Calculated properties

Crystal; Symmetry; Case; Functional; Theoretical minimum direct energy gap [eV]
sodium aluminum selenide (NaAlSe₂); #140; -; GW (G0W0 from HSE06); 4.282
magnesium tin sulfide (MgSnS₂); #156; -; HSE06; 2.189
beryllium zinc sulfide (BeZn₃S₄); #38; -; DD-r2SCANH; 4.517
ordered Sc₀.₅Ga₀.₅N; #166; +1.6% strain applied along the [112̄0] axis; WC; 2.701